Calculated properties

TASK gives cubic BNbO4 (F-43m) (remark: doubtful) a harmonic mean of the directional hole effective masses of 1.990 m_0.
AK13 predicts that CsMg2Cd2P3 (P4mm) has a harmonic mean of the directional hole effective masses of 1.004 m_0.
PBEsol+D3 predicts that monoclinic ordered Al2Se1.5S1.5 (Cm) (remark: doubtful) has a harmonic mean of the directional hole effective masses of 0.647 m_0.
r2SCAN-L gives InB3N3P (R3m) a harmonic mean of the directional hole effective masses of 0.381 m_0.
LDA predicts that monoclinic C3N6Y2 (C2/m) (remark: doubtful) has a harmonic mean of the directional hole effective masses of 1.407 m_0.
r2SCAN+D3(BJ) predicts that monoclinic ordered Hf0.5Zr0.5PtS4 (C2/m) (remark: doubtful) has a harmonic mean of the directional hole effective masses of 0.903 m_0.
M11-L predicts that ZnCdHfO4 (Amm2) (remark: doubtful) has a harmonic mean of the directional hole effective masses of 1.830 m_0.
PBEsol predicts that orthorhombic CdPb4S5 (Immm) has a harmonic mean of the directional hole effective masses of 0.361 m_0, a G_VRH of 27.64 GPa, an aggregate Young's modulus Y (VRH) of 72.22 GPa, a Hill-averaged Poisson ratio of 0.306 and a longitudinal sound velocity vl (polycrystalline) of 3.643 km s⁻¹.
LAK predicts that tetragonal Ba2H4Pd (I4/mmm) has a harmonic mean of the directional hole effective masses of 1.880 m_0.
PBEsol gives orthorhombic BaO4PbSn (Cmcm) (remark: doubtful) a harmonic mean of the directional hole effective masses of 1.389 m_0.
LDA gives Ag2CdO4 (I41/a) (remark: doubtful) a harmonic mean of the directional hole effective masses of 2.790 m_0.
LDA predicts that Cs2Zn2SnTe4 (C2/m) has a harmonic mean of the directional hole effective masses of 0.685 m_0.